DFT results

non-crystalline In-Ga oxide of metal composition In:Ga = 1:5, In atom (neighbours O at 2.09, 2.10, 2.15, 2.23 and 2.47 Å; nearest metal Ga at 3.27 Å; 4.6 Å from the defect) at an O vacancy (charge +1; the missing O was bonded to 4 Ga; nearest metals Ga at 1.9 Å, Ga at 2.1 Å, Ga at 2.4 Å, Ga at 2.4 Å and Ga at 3.2 Å) | LAK on r2SCAN geometries (remark: a learned potential made the glass; this form is never the stable one in HSE06) | s-projected atomic spin population (PAW sphere) 0.003 electrons | p-projected spin density integrated over the atomic PAW sphere 0.002 electrons | nd↑ − nd↓ in the atom's PAW sphere 0.000 electrons
non-crystalline In-Zn oxide of metal composition In:Zn = 1:1, In atom (neighbours O at 2.13, 2.14, 2.19, 2.19, 2.27 and 2.37 Å; nearest metal Zn at 2.87 Å; 4.28 Å from the defect) at an O vacancy (charge +1; the missing O was bonded to 1 In and 2 Zn; nearest metals Zn at 1.8 Å, In at 2.0 Å, Zn at 2.3 Å, Zn at 3.4 Å and Zn at 3.5 Å) | HSE06 on r2SCAN geometries (remark: a learned potential made the glass; this form is never the stable one in HSE06) | s-projected atomic spin population (PAW sphere) -0.001 electrons | p-projected spin density integrated over the atomic PAW sphere -0.001 electrons | nd↑ − nd↓ in the atom's PAW sphere 0.000 electrons
amorphous In-Ga oxide (In:Ga = 1:2), In atom (neighbours O at 2.07, 2.11, 2.12 and 2.35 Å; nearest metal Ga at 3.20 Å; 2.1 Å from the defect) at an O vacancy (charge +1; the missing O was bonded to 2 In and 1 Ga; nearest metals Ga at 1.9 Å, In at 2.1 Å, In at 2.7 Å, Ga at 3.5 Å and Ga at 3.5 Å) | HSE06 on r2SCAN geometries (remark: a learned potential made the glass; this form is never the stable one in HSE06) | s-projected atomic spin population (PAW sphere) 0.056 electrons | p-projected spin density integrated over the atomic PAW sphere 0.056 electrons | nd↑ − nd↓ in the atom's PAW sphere 0.007 electrons
amorphous In-Ga-Zn oxide (In:Ga:Zn = 1:1:2), O atom (neighbours Zn at 1.99 Å (which has 5 O), In at 2.15 Å (6 O), In at 2.16 Å (5 O); 3.19 Å from the defect) at an O vacancy holding one H (charge 0; as H on metal; the missing O was bonded to 1 In, 1 Ga and 2 Zn; nearest metals In at 2.0 Å, In at 2.0 Å, Zn at 2.1 Å, Ga at 2.6 Å and Zn at 3.3 Å) | r2SCAN (remark: a learned potential made the glass; it may ionize in a larger cell; this form is never the stable one in HSE06) | s-projected atomic spin population (PAW sphere) 0.005 electrons | p-projected spin density integrated over the atomic PAW sphere 0.035 electrons
non-crystalline Ga-Zn oxide of metal composition Ga:Zn = 1:2, Ga atom (neighbours O at 1.82, 1.84, 1.88 and 1.88 Å; nearest metal Ga at 2.83 Å; 4.14 Å from the defect) at an O vacancy (charge +1; the missing O was bonded to 1 Ga and 2 Zn; nearest metals Ga at 1.8 Å, Zn at 2.1 Å, Zn at 2.3 Å, Zn at 3.2 Å and Ga at 3.4 Å) | LAK on r2SCAN geometries (remark: a learned potential made the glass; it may ionize in a larger cell; this form is never the stable one in HSE06) | s-projected atomic spin population (PAW sphere) 0.005 electrons | p-projected spin density integrated over the atomic PAW sphere 0.002 electrons | nd↑ − nd↓ in the atom's PAW sphere 0.001 electrons
amorphous InGaZnO4, Ga atom (neighbours O at 1.81, 1.84 and 1.87 Å; nearest metal Ga at 2.87 Å; 1.84 Å from the defect) with the most spin in its sphere at an O vacancy (charge +1; the missing O was bonded to 1 In, 2 Ga and 1 Zn; nearest metals Ga at 1.8 Å, Zn at 2.1 Å, In at 2.3 Å, Ga at 2.3 Å and Ga at 3.4 Å) | r2SCAN (remark: a learned potential made the glass; it may ionize in a larger cell; this form is never the stable one in HSE06) | s-projected atomic spin population (PAW sphere) 0.081 electrons | p-projected spin density integrated over the atomic PAW sphere 0.079 electrons | nd↑ − nd↓ in the atom's PAW sphere 0.008 electrons
non-crystalline Ga-Zn oxide of metal composition Ga:Zn = 1:1, O atom (neighbours Zn at 1.89 Å (which has 3 O), Zn at 1.95 Å (4 O), Zn at 1.96 Å (4 O), Zn at 2.06 Å (4 O); 2.47 Å from the defect) at interstitial H (charge 0; as H on metal; nearest metals Zn at 1.8 Å, Zn at 1.9 Å, Zn at 2.2 Å, Zn at 2.6 Å and Zn at 2.8 Å) | LAK on r2SCAN geometries (remark: a learned potential made the glass; the structure isn't a minimum in HSE06; this form is never the stable one in HSE06) | s-projected atomic spin population (PAW sphere) 0.003 electrons | p-projected spin density integrated over the atomic PAW sphere 0.122 electrons
a-In–Ga–Zn–O with cation ratio In:Ga:Zn = 1:1:4, Zn atom (neighbours O at 2.00, 2.00, 2.03 and 2.05 Å; H at 1.76 Å; nearest metal Zn at 2.99 Å; 1.76 Å from the defect) at interstitial H (charge 0; as H on metal; nearest metals Zn at 1.8 Å, Zn at 1.9 Å, Zn at 2.9 Å, Zn at 2.9 Å and Ga at 3.2 Å) | HSE06 on r2SCAN geometries (remark: a learned potential made the glass; this form is never the stable one in HSE06) | s-projected atomic spin population (PAW sphere) -0.011 electrons | p-projected spin density integrated over the atomic PAW sphere 0.000 electrons | nd↑ − nd↓ in the atom's PAW sphere 0.055 electrons
a-In–Ga–Zn–O with cation ratio In:Ga:Zn = 1:4:1, O atom (neighbours Ga at 1.92 Å (which has 5 O), Ga at 1.95 Å (3 O), In at 2.19 Å (5 O); 2.67 Å from the defect) at an O vacancy (charge +1; the missing O was bonded to 3 Ga; nearest metals Ga at 1.8 Å, Ga at 2.4 Å, Ga at 2.8 Å, Ga at 2.9 Å and Ga at 3.1 Å) | HSE06 on r2SCAN geometries (remark: a learned potential made the glass; this form is never the stable one in HSE06) | s-projected atomic spin population (PAW sphere) 0.007 electrons | p-projected spin density integrated over the atomic PAW sphere 0.051 electrons
a-In–Ga–Zn–O with cation ratio In:Ga:Zn = 5:1:6, In atom (neighbours O at 2.09, 2.12 and 2.13 Å; nearest metal Zn at 2.94 Å; 2.29 Å from the defect) with the most spin in its sphere at an O vacancy holding one H (charge 0; as H on metal; the missing O was bonded to 2 In and 2 Zn; nearest metals Zn at 1.9 Å, Zn at 2.1 Å, In at 2.1 Å, In at 2.3 Å and In at 3.7 Å) | r2SCAN (remark: a learned potential made the glass; this form is never the stable one in HSE06) | s-projected atomic spin population (PAW sphere) 0.057 electrons | p-projected spin density integrated over the atomic PAW sphere 0.054 electrons | nd↑ − nd↓ in the atom's PAW sphere 0.004 electrons
a-In–Ga–Zn–O with cation ratio In:Ga:Zn = 3:1:1, O atom (neighbours In at 2.12 Å (which has 5 O), In at 2.21 Å (4 O), In at 2.23 Å (6 O), In at 2.24 Å (6 O); 2.43 Å from the defect) at an O vacancy holding one H (charge 0; as H on metal; the missing O was bonded to 2 In, 1 Ga and 1 Zn; nearest metals In at 2.0 Å, In at 2.1 Å, In at 2.5 Å, Zn at 2.6 Å and Ga at 3.2 Å) | HSE06 on r2SCAN geometries (remark: a learned potential made the glass; this form is never the stable one in HSE06) | s-projected atomic spin population (PAW sphere) 0.007 electrons | p-projected spin density integrated over the atomic PAW sphere 0.067 electrons
a-In–Ga–Zn–O with cation ratio In:Ga:Zn = 2:1:3, In atom (neighbours O at 2.13, 2.14, 2.18 and 2.20 Å; nearest metal Zn at 3.16 Å; 2.08 Å from the defect) with the most spin in its sphere at an O vacancy (charge +1; the missing O was bonded to 2 In and 2 Zn; nearest metals Zn at 2.0 Å, In at 2.1 Å, In at 2.4 Å, Zn at 2.8 Å and In at 3.4 Å) | LAK on r2SCAN geometries (remark: a learned potential made the glass; it may ionize in a larger cell; this form is never the stable one in HSE06) | s-projected atomic spin population (PAW sphere) 0.134 electrons | p-projected spin density integrated over the atomic PAW sphere 0.064 electrons | nd↑ − nd↓ in the atom's PAW sphere 0.002 electrons